First-principles data

We ran HSE06 + SOC on holes in MgZn4Te5 [P3m1] and found that its peak relaxation-time-normalized power factor at room temperature is 3.2 ×10¹⁰ W/(m K² s) and its peak relaxation-time-normalized power factor at 600 K is 9.2 ×10¹⁰ W/(m K² s). We ran HSE06 + SOC on holes in Ba3WO6 [P-1] and found that its peak relaxation-time-normalized power factor at 600 K is 12 ×10¹⁰ W/(m K² s) and its peak relaxation-time-normalized power factor at 900 K is 13 ×10¹⁰ W/(m K² s). We ran r²SCAN + SOC on free carriers (electrons) in monoclinic In$_{3}$SbS$_{6}$ [P2$_{1}$/m] and found that its peak relaxation-time-normalized power factor at 900 K is 40 ×10¹⁰ W/(m K² s). We ran r²SCAN + SOC on free carriers (electrons) in trigonal WMo$_{3}$Se$_{4}$S$_{4}$ [P3m1] (remark: The undoped crystal's own electrons and holes change the coefficient by 10 μV/K or more up to 10¹⁸ per cm³ at 600 K and up to 10¹⁹ at 900 K, and the second set's often at heavier doping and lower temperature too. Those values hang on the gap, and on giving electrons and holes the same relaxation time. r2SCAN usually makes a gap too narrow. HSE06 gives these bands a gap of 0.90 eV) and found that its peak τ-scaled power factor σS²/τ at room temperature under the constraint abs(S) ≥ 100 μV K⁻¹ is 4.3 ×10¹⁰ W/(m K² s), its peak τ-scaled power factor σS²/τ at 600 K under the constraint abs(S) ≥ 100 μV K⁻¹ is 8.2 ×10¹⁰ W/(m K² s) and its peak τ-scaled power factor σS²/τ at 900 K under the constraint abs(S) ≥ 100 μV K⁻¹ is 20 ×10¹⁰ W/(m K² s).